Calculated properties

Calculations on ordered As-for-P substitution (1 per 8 P sites) in indium phosphide (F4̄3m) (cell formula In₈P₇As, SG F4̄3m, charge 0, shear plane (111), shear direction [112̄], other σij = 0) with PBEsol yield a true (Cauchy) shear stress when sheared by 21% of 3.37 GPa, a true (Cauchy) shear stress when sheared by 24.5% of 3.62 GPa, a true (Cauchy) shear stress when sheared by 28% of 3.77 GPa, a true (Cauchy) shear stress when sheared by 31.5% of 3.83 GPa, a true (Cauchy) shear stress when sheared by 35% of 3.74 GPa and a true (Cauchy) shear stress when sheared by 38.5% of 3.42 GPa.